At the DFT (r2SCAN) level, CoTcO3 [R3c] shows a largest local moment of 2.47 Bohr magnetons, a magnetic polarization J of 0.00 T and an energy of the lowest non-ferromagnetic order relative to the ferromagnetic state of -166 meV per magnetic atom.

According to DFT (r2SCAN), YThCo2Sn2 [P4/nmm] has a largest local moment of 1.51 Bohr magnetons, a magnetic polarization J of 0.00 T, an abs(P(E_F)) of 0.00 % and an energy of the lowest non-ferromagnetic order relative to the ferromagnetic state of -5 meV per magnetic atom.

At the DFT (PBEsol) level, Mn7Se8 [C2/m] shows a largest local moment of 3.50 Bohr magnetons, a magnetic polarization J of 0.17 T, an abs(P(E_F)) of 24 % and an energy of the lowest non-ferromagnetic order relative to the ferromagnetic state of -133 meV per magnetic atom.

At the DFT (r2SCAN) level, α-titanium monoxide [C2/m] (remark: the magnetic order is undecided) shows a largest local moment of 0.23 Bohr magnetons, a magnetic polarization J of 0.00 T, an abs(P(E_F)) of 0.00 % and an energy of the lowest non-ferromagnetic order relative to the ferromagnetic state of -2.5 meV per magnetic atom.